Computed values

SnGe2SiO8 (Pm) was studied in DFT (PBEsol), where its formation energy per atom equals -1.94 eV atom⁻¹.